Simulation summary

We ran r²SCAN+rVV10 on NaSO₃F·H₂O (P2₁) and found that its magnetization M is 0.00 μ_B/atom.

We ran DFT (r2SCAN) on (H3O)Cs3(SO4)2·H2O (Cm) and found that its magnetization M is 0.00 μ_B/atom.

When LiSr₂NpO₆ (P2₁/c) is calculated with DFT (PBE), the magnetization M is 0.00 μ_B/atom.

We ran DFT (r2SCAN) on Th₂Zr₄H₁₃ (Imm2) and found that its magnetization M is 0.00 μ_B/atom.

When MnSbSe2I (C2/m) is calculated with r²SCAN+rVV10, the magnetization M is 0.00 μ_B/atom.

When KAuSe (Cmcm) is calculated with HSE06+D3, the magnetization M is 0.00 μ_B/atom.

When calcium fluoride (CaF₂) (I4₁/amd) is calculated with DFT (PBE), the magnetization M is 0.00 μ_B/atom.

We ran DFT (r2SCAN) on KMo₂Se₄ (Pmm2) and found that its magnetization M is 0.00 μ_B/atom.

We ran r²SCAN+rVV10 on Th₂(CN₂)N₂ (C2/m) and found that its magnetization M is 0.00 μ_B/atom.

When As3O4F (P1) is calculated with r²SCAN+rVV10, the magnetization M is 0.00 μ_B/atom.

When FeNiPt (Imm2) is calculated with DFT (r2SCAN), the magnetization M is 1.39 μ_B/atom.

We ran DFT (PBE) on Li₂AgAs (F4̄3m) and found that its magnetization M is 0.00 μ_B/atom.

We ran DFT (r2SCAN) on Y₃Pt₂ (P4/mbm) and found that its magnetization M is 0.00 μ_B/atom.

We ran r²SCAN+rVV10 on BiSn₂Se₂I₃ (P3m1) and found that its magnetization M is 0.00 μ_B/atom.

We ran DFT (r2SCAN) on Mn₅F₁₂ (P1̄) and found that its magnetization M is 0.00 μ_B/atom.

We ran HSEsol on Cs₂GeI₂Br₄ (I4/mmm) and found that its magnetization M is 0.00 μ_B/atom.